Simulation summary

- Ca2YSnO (space group P4/mmm): r²SCAN DOS at EF with SOC 0.49 per eV per atom
- orthorhombic La3SnSb2 (space group #71): r²SCAN+rVV10 DOS at EF with SOC 0.54 per eV per atom
- monoclinic GeNbTe6 (space group #12): r²SCAN+rVV10 DOS at EF with SOC 0.42 per eV per atom
- cubic YbTi2Al20 (space group #227): r²SCAN DOS at EF with SOC 0.37 per eV per atom